An In atom (bonded to 5 O; to 6 O without the defect; 2.43 Å from the defect) at an O vacancy with one H 2.5 Å away (charge -1; as H on metal; the missing O was bonded to 4 In; the metals nearest to the vacant site are In at 1.6 Å, In at 1.9 Å, In at 2.4 Å, In at 2.6 Å and Zn at 3.6 Å) in amorphous In-Zn-O with In:Zn = 2:1 was studied in r²SCAN (remark: not checked against measurements; a learned potential made the glass; it may ionize in a larger cell; metals trap two of the electrons, and in HSE06 such forms are almost never as stable as charge +1; without the cell's charged background, about 0.2 eV higher per unit of positive charge; with the core hole its sign may differ), where its initial-state ΔBE(In 1s) vs. the In mean in the defect-free film equals 0.14 eV and its In 1s binding energy shift without final-state effects, relative to the same atom in the absence of the defect equals 0.30 eV.